DFT results

K4HI2Cl in P2/m | r2SCAN+rVV10 | electrons per atom (filled shells, Cl 3p): 5.8 | band centre from the valence band top (filled shells, Cl 3p): -2.57 eV
Fe2CrO4 in P4_1, no. 76 | r2SCAN+U | site moments (Cr): 2.36 μB
UTcS3 in Pnma | r2SCAN meta-GGA | nearest neighbours (Tc–S): 2.40 Å | nearest neighbours (U–S): 2.71 Å
Na2GaVF8 in Cmmm, no. 65 | r2SCAN+U | distance to the next valence band of its spin: 0.66 eV